First-principles data

hexagonal BaBr2, temperature: 300
functional: Boltzmann equation in r²SCAN+rVV10
average κ_lat (r2SCAN+vdW, 300 K): 0.60 W/m-K
smallest principal value of the lattice thermal conductivity tensor at 300 K from the Boltzmann transport equation with r²SCAN: 0.55 W/m-K
ratio of maximum to minimum directional lattice thermal conductivity at 300 K from the Boltzmann transport equation with the r2SCAN functional: 1.29
mean relative phonon linewidth at 300 K (BTE, r2SCAN): 5.4 %
r2SCAN BTE coherent share of κ_lat at 300 K: 27 %

sulvanite-type Cu3TaTe4
functional: PBE, of the electrons alone
index of refraction (n): 3.002
double refraction: 0.000

CsYO2 [R-3m], carriers: electrons
functional: full matrix elements in PBEsol, on HSE06's bands
μe from full e–ph matrix elements: 65 cm² V⁻¹ s⁻¹

SrCa2C3S [P2_1/m], without spin polarization
functional: r2SCAN meta-GGA
cell volume per atom: 18 A^3/atom

MgTaNbO6 [P2_1/c]
functional: r2SCAN meta-GGA
calculated density: 6.41 g cm⁻³
decomposition energy (negative if stable): 0 meV/atom
cohesive energy (E_coh): 6.75 eV/atom

RbSnBr3 [Imma]
functional: r²SCAN+rVV10
calculated band gap: 1.1 eV

RbYTe2 [P6_3/mmc]
functional: HSE06 hybrid DFT
net magnetic moment μ: 0.0 μB/atom

TlGaO2 [Ima2]
functional: HSE06 hybrid DFT
calculated Eg^dir: 3.39 eV
calculated band gap including spin-orbit coupling: 3.06 eV